Simulation summary

Crystal  Functional  Minimum distance across the interface d_min [Å]  Interfacial dipole [eV]
Fm-3m Cu(111) on R-3 CaPtF6(01-12), fit 2  r2SCAN+rVV10  2.05  -0.644
Fm-3m Pt(111) on R-3m RbNdO2(0001)  r2SCAN+rVV10  3.41  4.11
Ir(100)/K2Se3(010) junction  r2SCAN+rVV10  2.44  1.68
P63/mmc Ti(0001) on Pnma Sb2S3(101)  r2SCAN+rVV10  2.33  -0.553